First-principles data

Q: What does HSE06 give for AlGa<sub>2</sub>N<sub>2</sub>P (Imm2)?
A: The calculated E<sub>gap</sub> is 0.74 eV.

Task: estimate the PBEsol result for 2H-zinc monoselenide (uniaxial [1-100] strain of -1.5%).
Answer: direction-averaged hole mass m<sub>h</sub> (harmonic mean) 0.267 m₀, energy relative to the unstrained structure 1.222 meV atom⁻¹ and stress along the uniaxial loading direction (positive for tension) -1.157 GPa
Experiment gives unstrained ZnSe (zincblende, F-43m) a hole mass of 0.6 m_e (300 K).

Q: What does r2SCAN+D3(BJ) give for VW<sub>3</sub>S<sub>2</sub>Se<sub>4</sub>Te<sub>2</sub> (P3m1) (remark: doubtful: the gap is so narrow that the bands may be crossed or inverted)?
A: The calculated E<sub>gap</sub> is 0.02 eV.

Q: What does SCAN+rVV10 give for InPbGaF6 (P312)?
A: The median ħω of optical transitions is 7.318 eV.